DFT-r2SCAN run on Si diffusion along the Σ5(310)[001] symmetric tilt GB in bcc Mo (remark: this method missed its lab check) finished: segregation energy from its most stable site in bulk Mo (negative if bound) = -0.58 eV